Simulation summary

compound; symmetry; functional; result
CaBi2Ta2O9; Cmc21; hybrid DFT (HSE06); "computed direct band gap 4.22 eV; theoretical density 8.46 g/cm^3; ΔE vs. competing phases -19 meV/atom"
Pd12SnBi3; P4/mmm, No. 123; DFT (r2SCAN); computed band-gap energy 0.0 eV